Calculations on a neutral As vacancy (site 1 of 2) in In4NPAs2 (R3m) (32-atom cell, from the pure elements) with DFT (PBEsol) yield a formation energy of 1.57 eV.
With PET-OMat-S (machine-learned potential), we obtain for the point defect Liᵢ⁰ in rocksalt PbTe (Fm3̄m) (32-atom cell, Pb-rich) a formation energy of -0.75 eV.
Calculations on the point defect V_Se⁰ (next to 3 Ga and 1 Li) in LiGaSe₂ (R3m) (28-atom cell, from the pure elements) with DFT (PBE) yield a formation energy of 2.58 eV.
Calculations on the point defect In_Sc⁰ (site 1 of 2) in Sc₂InGaO₆ (R3) (40-atom cell, from the pure elements) with DFT (PBE) (remark: doubtful: it includes the strain energy of another functional's geometry) yield a formation energy of 5.03 eV.